Q: What does RPBE on r2SCAN geometries give for substitutional palladium on an ruthenium site in a-Ru72B28 (mean over sites) (remark: not checked against measurements; a learned potential made the glass; some hops differ from the host atom's; sites were chosen for an easy hop of the host's atom)?
A: The vacancy binding energy, Eb, with a neighbouring Ru vacancy (positive if attractive) is 0.36 eV.

Q: What does r2SCAN give for substitutional tin on an ruthenium site in a-Ru46W28N26 (mean over sites) (remark: not checked against measurements; a learned potential made the glass; only 1 site gave a value; sites were chosen for an easy hop of the host's atom)?
A: The vacancy binding energy, Eb, with a neighbouring Ru vacancy (positive if attractive) is 0.68 eV.

Q: What does RPBE on r2SCAN geometries give for substitutional silver on an ruthenium site in a-Ru50Ti50 (mean over sites) (remark: not checked against measurements; a learned potential made the glass; sites were chosen for an easy hop of the host's atom)?
A: The vacancy binding energy, Eb, with a neighbouring Ru vacancy (positive if attractive) is 0.06 eV.

Task: estimate the r2SCAN result for substitutional potassium on an ruthenium site in a-Ru80P20 (mean over sites) (remark: not checked against measurements; a learned potential made the glass; only 1 site gave a value; sites were chosen for an easy hop of the host's atom).
Answer: vacancy binding energy, Eb, with a neighbouring Ru vacancy (positive if attractive) 1.11 eV